We ran GGA-PBEsol on the band of the O-H stretch of hydrogen-bonded OH bonded to two Hf (2 modes per cell) at the reacting site before the step O-H* + MoO2Cl2 → O-MoO2Cl* + HCl on hydroxylated monoclinic HfO2(-111) with terminal and bridging OH densities of 2.3 and 2.3 nm⁻² respectively (1.3 nm² cell) (remark: not checked against measurements) and found that its infrared intensity (per cell, field normal to the surface) is 92 km/mol.

When the reaction benzotriazole → C6H4N3* + H* (by N-H scission) on bare (0001) face of ruthenium (1.01 nm² cell, gas at 10 Pa) is calculated with transition-state theory on r²SCAN+rVV10 (remark: this method missed its lab check on sticking probabilities; with estimated vibrations), the log10 of the prefactor of the reaction from the adsorbed state in s⁻¹ (250 °C) is 13.4 and the log10 of the rate constant of the reaction from the adsorbed state in s⁻¹ (250 °C) is 7.6.

When the reaction ZrCl4 → ZrCl3* + Cl* at a full inhibitor layer of butanethiol (bound by BuSH → C4H9S* + ½ H2; 5.6 per nm²) on clean TiN(100) (1.78 nm² cell) is calculated with rev-vdW-DF2//r²SCAN+rVV10 (remark: not checked against measurements; other bonds change too; the inhibitors move aside, over an unknown barrier; the reference layer relaxed to a lower form; the top may be a constrained point on the way into the layer), the transition-state energy (relative to the separated reactants) is 2.81 eV and the shift of the transition-state energy by the inhibitor (inhibited less uninhibited surface, each at its best site) is 4.78 eV.

We ran LDA on PBEsol geometries on aluminum atoms randomly occupying scandium lattice sites in cubic ScAl2 in Fd-3m, No. 227 (5.9 per 100 lattice sites, or 18% of the Sc sites) and found that its density of states at the Fermi level is 0.58 states/(eV atom).

When a pair made of F at an interstitial site and F at an interstitial site (F(i)–F(i)) in 4H-SiC (4H polytype, charge -1, spin 1/2, about Cs symmetry, nucleus: C with 4 Si at 1.85 to 1.89 Å, 2.7 Å from the atom with the most spin) is calculated with HSE (remark: this charge is never the stable one), the isotropic ¹³C hyperfine coupling a is 9.42 MHz, the axial ¹³C hyperfine coupling b (A∥ = a + 2b) is 1.78 MHz, the net spin on the atom (in its Voronoi cell) is 0.014 electrons, the net s spin on the atom (in its PAW sphere) is 0.001 electrons and the net p spin on the atom (in its PAW sphere) is 0.006 electrons.

We ran HSE on a pair made of an O self-interstitial and a Ti-on-Ga substitution (O(i)–Ti(Ga)) in monoclinic Ga2O3 (in its lowest form at each charge) (remark: the pair may not be bound; not checked against measurements) and found that its relaxation volume (charge +2, Fermi level at the valence band top) is 9.1 Å³ and its relaxation volume (charge +2, Fermi level at the conduction band bottom) is 24.0 Å³.

We ran ωB97M-V//ωB97X-D3(BJ) on the gas-phase ion-pair formation e⁻ + HfCp(OH)2 → HfCp(OH)⁺ + OH⁻ + e⁻ (remark: not checked against measurements) and found that its thermochemical threshold energy at 0 K is 9.84 eV.

We ran scalar-relativistic r²SCAN on a two-atom system of uncharged Mn and Pb in free space (lowest electronic state found, the interaction energy over the bare nuclei's repulsion) (remark: not checked against measurements; lacks spin-orbit coupling, which matters here) and found that its screening function (1 Å apart) is 0.00648, its screening function (1.1 Å apart) is 0.00470, its screening function (1.2 Å apart) is 0.00343, its screening function (1.3 Å apart) is 0.00247, its screening function (1.4 Å apart) is 0.00175 and its screening function (1.5 Å apart) is 0.00123.

We ran PBE0-D3(BJ)//ωB97X-D3(BJ) on the gas-phase ion-pair formation e⁻ + Hguan → (CH3)2NC(NH)NCH(CH3)2⁻ + iPr⁺ + e⁻ (parent molecule: N,N'-diisopropyl-N'',N''-dimethylguanidine) (remark: not checked against measurements) and found that its thermochemical threshold energy at 0 K is 8.56 eV.

When the initial uptake of bis(ethylcyclopentadienyl)ruthenium after the inhibitor hexanethiol (100 Pa; a full layer wherever it stays) on pristine Cu(111) against a methylated amorphous SiO2 model of SiOCH bearing 2.8 Si-CH3 and 1.4 OH groups per nm² (precursor at 10 Pa) is calculated with transition-state theory on rev-vdW-DF2//r²SCAN+rVV10 (no better than guessing on published processes) (remark: this method missed its lab check on sticking probabilities; first steps on ideal surfaces, not a film's selectivity; one patch of a glass that a learned potential made; the slab may have a lower form; this approach missed its lab check on selectivity; uptake on Cu(111) is rough; uptake on SiOCH may be too high), the log10 of the uptake rate on Cu(111) over that on SiOCH (250 °C) is -40.3.

We ran r²SCAN on polar orthorhombic ZrO2 containing Si on 6.25% of cation sites and uncompensated V_O on 1.56% of O sites (stress-free, one quasi-random Zr30Si2O63 cell, uniform polarization reversal with oxygen crossing the cation planes, through Pbcm) (remark: not checked against measurements) and found that its switching barrier is 167.0 meV per formula unit, its energy of the reversed state relative to the start, with the dopants left in place is 18.0 meV per formula unit and its spontaneous polarization (half the charge switched along c) is 78.0 μC/cm².

We ran RPBE//r²SCAN+rVV10 on the reaction H* + H* → H2(g) (recombinative desorption) at facing atoms of two dimer rows (Si-H and Si-H) on hydrogen-passivated silicon (001) surface with 2×1 periodicity (2.36 nm² cell) (remark: not checked against measurements) and found that its reaction energy (to the separated products) is 2.14 eV, its reaction energy (to the adsorbed products, before desorption) is 2.18 eV and its desorption energy of the gaseous product is -0.04 eV.

We ran rev-vdW-DF2 with HSE06 band edges on a La-on-Si substitution (La(Si)) in alpha-Si3N4 (on the 6c site with 4 N neighbours at a mean 1.74 Å, with the pure elements as reservoirs) (remark: not converged with the cell's size; not checked against measurements) and found that its formation energy with Fermi level in mid gap is 2.59 eV and its most stable charge with Fermi level in mid gap is -1 e.

We ran r²SCAN on the La vacancy (V(La)) in A-type La2O3 (net spin 0 μB at charge -1 and 1 μB at charge -2, in a metastable form at charge -2) (remark: one charge is never the lowest (negative U); this method missed its lab check) and found that its transition level above valence band (-1/-2) is 1.14 eV and its transition level below conduction band (-1/-2) is 3.09 eV.

When AlMeCl2 adsorbed on hydroxylated α-Al2O3(0001), with 15.3 bridging OH per nm² (coverage 0.73 per nm², intact) is calculated with r²SCAN+rVV10, the net Bader charge on the adsorbate is 0.05 e and the vacuum level shift on adsorption is 1.08 eV.

When gaseous HfF3(OH) (name: trifluoro(hydroxo)hafnium) is calculated with binary-encounter-Bethe (BEB) theory on Hartree-Fock orbitals with an ωB97M-V threshold (remark: not checked against measurements; Hartree-Fock's electronic state may differ from DFT's), the peak total electron-impact ionization cross section is 7.84 Å² and the electron energy at the peak of the ionization cross section is 114 eV.

We ran r²SCAN-D4/SMD//B3LYP-D4 with 12 explicit outer waters on the formation of [Ga(C3H6NO3)(H2O)4]²⁺ and 2 H2O from [Ga(H2O)6]³⁺ and C3H6NO3⁻ in aqueous solution (ligand, in any protonation state: L-serinate) (remark: the same calculation in ωB97M-V/SMD missed its lab check; the method's mean absolute error on like measurements is 1.9 log units) and found that its log10 of the binding constant at 25 °C is 9.5.

We ran B2GP-PLYP-D3(BJ)//ωB97X-D3(BJ) on the gas-phase dissociative ionization e⁻ + InMe2(AsH3) → InMe(AsH3)⁺ + CH3 + 2 e⁻ (remark: not checked against measurements) and found that its thermochemical threshold energy at 0 K is 7.91 eV.

We ran r²SCAN on an In atom (neighbours O at 2.08, 2.09, 2.10, 2.22 and 2.38 Å; nearest metal Ga at 2.92 Å; 2.24 Å from the defect) at an O vacancy (charge +1; the missing O was bonded to 2 In and 2 Ga; nearest metals Ga at 2.1 Å, In at 2.2 Å, In at 2.2 Å, Ga at 2.6 Å and Ga at 3.1 Å) in amorphous InGaO_x (In/Ga = 1/5) (remark: not checked against measurements; a learned potential made the glass; this method's Ga and In couplings were 30 to 70% too small in two measured radicals; the isotropic part lacks core polarization; this form is never the stable one in HSE06) and found that its isotropic ¹¹⁵In hyperfine coupling is 1289 MHz, its principal ¹¹⁵In hyperfine value (smallest in size) is 1243 MHz, its principal ¹¹⁵In hyperfine value (middle in size) is 1249 MHz and its principal ¹¹⁵In hyperfine value (largest in size) is 1376 MHz.

When an Al-on-In substitution (Al(In)) in zincblende InSb is calculated with HSE (remark: this method missed its lab check), the only stable charge is 0.00 e.

We ran GGA-PBEsol on C at the Mo(110)/TaN(0001) coincidence interface with Ta-terminated WC-type TaN (one solute atom per 1.05 nm², matched at 15:14 surface cells, rotated by 0.4°, TaN strained by 1.4% and -0.7%) (remark: the same calculation in r2SCAN missed its lab check; an idealized interface, with no sites tried inside the TaN) and found that its Rice-Wang change in the work of separation per solute atom (negative if embrittling) (solute on the TaN fracture surface) is 0.81 eV.

When antipolar Pbca HfO2 co-doped with 12.5% Al and 6.25% Ge on the cation sublattice and charge-compensated by 3.12% vacancies on the O sublattice (stress-free, one quasi-random Hf26Al4Ge2O62 cell) is calculated with GGA-PBEsol (remark: not checked against measurements), the shortest edge of the pseudocubic cell is 4.988 Å, the middle edge of the pseudocubic cell is 5.025 Å and the longest edge of the pseudocubic cell is 5.132 Å.

When a superlattice built from repeated rutile TiO2/ZrO2 (001) bilayers (5 and 1 cation planes in turn, stress-free, space group Cmcm, the ideal rutile cell's axes a ≤ b, single domain at 0 K and fixed strain) is calculated with GGA-PBEsol (remark: the same calculation in r2SCAN+rVV10 missed its lab check; the rutile cell can't hold a distortion that may lower it; a very soft mode makes the permittivity uncertain normal to the layers; functionals disagree over twofold along one direction; undoped rutile TiO2 comes out much too soft), the mean static permittivity is 600, the static permittivity normal to the layers is 1590, the static permittivity along a is 110, the static permittivity along b is 110 and the static permittivity along c is 1590.

When anatase TiO2 with 2 Hf for Ti in 8 formula units (one quasi-random cell, stress-free, space group C2/m, the ideal anatase cell's axes a ≤ b) is calculated with DFT-LDA (remark: not checked against measurements; functionals give different space groups), the lattice constant a is 3.789 Å, the lattice constant b is 3.794 Å, the lattice constant c is 9.765 Å, the volume per formula unit is 35.10 Å³ and the largest deviation of a cell angle from 90° is 0.1 degrees.

When amorphous InGaO_x (In/Ga = 1/1) (defect-free, quenched sample 4) is calculated with HSE06 ΔSCF on r²SCAN geometries (remark: such values missed their lab check; a learned potential made the glass), the change in the mean binding-energy difference O 1s less In 3d (relative to crystalline In2O3) is 0.07 eV and the change in the mean binding-energy difference O 1s less Ga 2p (relative to crystalline β-Ga2O3) is -0.27 eV.

We ran optB88-vdW//rev-vdW-DF2 on an adlayer of Cp on Si-terminated C54-TiSi2(111) (1.82 nm² cell) (remark: not checked against measurements) and found that its mean formation energy per adsorbate (5.0 per nm², against CH4(g) and H2(g)) is 5.85 eV.

We ran ωB97X-D3(BJ) on gaseous GaMeCl (name: chloro(methyl)gallium) and found that its zero-point energy is 0.991 eV, its lowest harmonic wavenumber is 65 cm-1 and its highest harmonic wavenumber is 3187 cm-1.

When the reaction MoF6 → MoF5* + F* at a full inhibitor layer of butanethiol (bound by BuSH → C4H9* + S* + ½ H2; 2.7 per nm²), less one molecule per cell, on bare W(110) (1.48 nm² cell) is calculated with r²SCAN+rVV10 (remark: not checked against measurements; from a constrained structure, not a true saddle), the transition-state energy (relative to the separated reactants) is -3.64 eV and the shift of the transition-state energy by the inhibitor (inhibited less uninhibited surface, each at its best site) is -0.40 eV.

When wurtzite AlN with B on 4.17% of the cation sites ((0001) film at +1% biaxial strain, one quasi-random Al46B2N48 cell) is calculated with GGA-PBEsol (remark: not checked against measurements), the static permittivity perpendicular to c (at fixed strain) is 8.66 and the static permittivity along c (at fixed strain) is 10.16.

When Sc(CH3CH(CH2)CH3)I2* + H* → ScI2* + CH3CH(CH3)CH3* on the Al/Sc-terminated Al3Sc(111) surface is calculated with r²SCAN+rVV10//rev-vdW-DF2 (remark: this method puts whole depositions too far uphill), the reaction energy (each species adsorbed separately) is 0.15 eV.

When monolayer ZrSe2 on a polar monolayer of α-In2Se3-type Ga2Se3 (1×1 on 1×1 cells, the polar layer strained to fit, the polar layer's dipole away from ZrSe2, which lies on its sixfold side) is calculated with HSE06 on r²SCAN+rVV10 geometries (remark: not checked against measurements), the calculated band gap is 1.16 eV.

When H diffusing interstitially in hexagonal VSi2 in P6_222, No. 180 (no tunneling, in the fastest direction, along [001], under 1 bar of H2, as if the solution stayed dilute and no compound formed) is calculated with PBEsol + harmonic transition-state theory on rescaled r²SCAN geometries and vibrations (remark: not checked against measurements), the log10 of the permeability in atoms/(m s) (100 °C) is 3.7, the log10 of the permeability in atoms/(m s) (400 °C) is 10.5 and the log10 of the permeability in atoms/(m s) (800 °C) is 13.6.